Computed values

At the r2SCAN meta-GGA level, the Na interstitial in AlTaO₄ (C2/m, monoclinic) (remark: may include the filling of a band) shows a binding energy of one added Na atom of -0.06 eV and a voltage for one added Na atom of -0.06 V. According to derived from a search for surface states (r²SCAN), TlPO₃ (P4̄2₁c, tetragonal) has a share of the crystal's semilocal gap that the face keeps of 99 %. At the r2SCAN meta-GGA level, Li₂PdSn (F4̄3m, cubic) shows a density of 6.24 g/cm³, an energy above competing phases of -28 meV/atom, a cohesive energy of 3.22 eV/atom and a states at Fermi level of 0.33 per eV per atom. According to r²SCAN+U, Sr₇ZnW₁₆O₄₈ (Cm, monoclinic) has an energy of formation of -2.4 eV per atom. At the HSE06 hybrid DFT level, Ba₃Sb₂S₇ (C2/c, monoclinic) shows a calculated band gap of 2.8 eV. According to r²SCAN+rVV10, the (112̄2) face of Sc₅Ge₃ (P6₃/mcm, hexagonal) has a work function of 3.6 eV. According to r2SCAN meta-GGA, TaFeB (P6̄2m, hexagonal) has an elongation of the equilibrium shape of 1, a flatness of the equilibrium shape of 1, a share of the equilibrium shape on its main form of face of 42 %, a mean surface energy of the equilibrium shape of 3.406 J/m², a formation energy of a 5 nm particle of -0.276 eV per atom and a sphericity of the equilibrium shape of 0.97. At the DD-RSH-CAM with spin-orbit coupling level, ordered AgGaTe₁.₅Se₀.₅ (C2, monoclinic) shows a calculated band gap of 1.4 eV. At the band alignment in G0W0 (on r²SCAN's bands) level, the (10-1) surface of LiBeBO3 (P21/c) shows an ionisation energy by G0W0 of 9.13 eV and an electron affinity by G0W0 at the most stable face of -0.71 eV. According to r2SCAN meta-GGA, the (130) face of Li₃Sr₂Sn₅ (Ibam, orthorhombic) has a work function of 3.0 eV. According to RPBE, the (110) face of FeCo₅Al₄ (P4/mmm, tetragonal) has an adsorption energy of N by RPBE of -0.61 eV. According to r²SCAN+rVV10, ZrGa3 (Pm-3m) has a density of 7.37 g/cm³, a cohesive energy of 4.27 eV/atom and a states at Fermi level of 0.392 per eV per atom. According to r²SCAN+rVV10, Li₂Co₃NbO₈ (R3̄m, rhombohedral) has a shear modulus of 71 GPa and a Young's modulus of 184 GPa. At the r²SCAN+rVV10 level, monoclinic TaS₃ (P2₁/m, monoclinic) shows a bulk modulus of 48 GPa. At the r2SCAN meta-GGA level, the (101̄4) face of BaGaGe (P6₃/mmc, hexagonal) (remark: on (10−14), O next to Ba, H to Ba and Ge) shows a barrier to splitting adsorbed H2O in r2SCAN of 0.22 eV and a transition-state energy for splitting H2O in r2SCAN of -0.576 eV. According to HSE06, as a correction to r²SCAN+rVV10, the (112̄0) face of InAlS₃ (P6₁, hexagonal) has an ionisation energy by HSE06 of 7.11 eV and an electron affinity by HSE06 of 3.63 eV. At the r2SCAN meta-GGA level, the (130) surface of V5Si4 (Pnma) shows a surface energy of 2.3 J/m². At the GGA-PBEsol level, the (312) surface of Th2Tl (I4/mcm) shows a surface energy of 1.2 J/m². According to HSE06+D3, BiAs₃Te₆ (R3m, rhombohedral) has an energy of formation of 0.0 eV per atom. According to r²SCAN+rVV10, RbIn (R3̄m, rhombohedral) has a volume of 52 Å³ per atom. At the r2SCAN meta-GGA level, the (012) face of Mn₃CoB₄ (Pm, monoclinic) (remark: on the MnB side of (012), O next to Mn, H to B and Mn) shows a barrier to splitting adsorbed H2O in r2SCAN of 1.01 eV, a barrier to splitting gaseous H2O in r2SCAN of 0.32 eV and a transition-state energy for splitting H2O in r2SCAN of 0.32 eV. According to r²SCAN+rVV10, Y₂Sc₂Tl₂O (I4/mmm, tetragonal) has a bulk modulus of 86 GPa. At the an optimally tuned hybrid (PBE-based) level, S₂O₅F₂ (P4̄2₁c, tetragonal) shows a calculated excess of the least direct gap over the band gap, by the optimally tuned hybrid of 0.00 eV, a tuned share of exact exchange at short range of 45.4 % and a spread of the Wannier function that it's tuned on of 2.54 Å². At the r²SCAN+rVV10 level, HfTi₄N₄ (Cm, monoclinic) shows an energy of formation of -1.8 eV per atom. According to r²SCAN+U, Ca₃ScGaSi₃O₁₂ (Ia3̄, cubic) has a net moment of 0.0 μB per atom. According to HSE06 hybrid DFT, Pt₂Sc₂O₇ (Fd3̄m, cubic) has a calculated least direct gap of 4.06 eV. At the the study of doping limits (r²SCAN, against HSE06's band edges) level, orthorhombic MgSnN₂ shows a n-type doping limit below the conduction-band bottom of -0.55 eV, a p-type doping limit above the valence-band top of 1.16 eV and a higher doping limit of 1.16 eV. At the DFT-LDA level, ZrGe2O6 (P-31m) shows a volume of 10 Å³ per atom. At the r2SCAN meta-GGA level, the (202̄1) face of ScRuP (P6̄2m, hexagonal) shows a surface energy of 1.9 J/m². According to r²SCAN+rVV10, Rb2MnF8 (Pnma) has a density of 3.96 g/cm³, an energy above competing phases of 245 meV/atom and a cohesive energy of 3.38 eV/atom. At the r2SCAN meta-GGA level, Cu₂C₃S₃ (P1̄, triclinic) shows a volume of 15 Å³ per atom. At the r2SCAN meta-GGA level, 1T-ZrS2 (P-3m1) shows a calculated band gap of 1.4 eV. As measured, ZrS2 (P-3m1) has a band gap of 1.68 eV (n-type).